Calculated properties

DFT (r2SCAN) run on Pt3Te2 [R32, No. 155] finished: theoretical band gap E_g = 0.00 eV